Simulation summary

An O atom (neighbours Ga at 1.84 Å (which has 4 O), Ga at 1.89 Å (4 O), Ga at 1.95 Å (5 O); 2.39 Å from the defect) at an O vacancy holding one H (charge +1; as H on metal; the missing O was bonded to 4 Ga; nearest metals Ga at 1.9 Å, Ga at 2.2 Å, Ga at 2.3 Å, Ga at 2.5 Å and Ga at 3.3 Å) in amorphous In-Ga-O with In:Ga = 1:5 was studied in r2SCAN meta-GGA (remark: such values missed their lab check; a learned potential made the glass), where its C_Q(¹⁷O) equals 6.53 MHz and its electric field gradient asymmetry parameter equals 0.43.

Within LAK on r2SCAN geometries, an O atom (bonded to 3 Ga; 3.23 Å from the defect) at interstitial H (charge -1; as a hydroxyl; nearest metals Ga at 2.5 Å, Zn at 2.6 Å, Ga at 2.7 Å, Zn at 2.8 Å and Ga at 3.0 Å) in amorphous Ga-Zn oxide (Ga:Zn = 5:1) (remark: such values missed their lab check; a learned potential made the glass; metals trap two of the electrons) is found to have a C_Q(¹⁷O) of 4.79 MHz.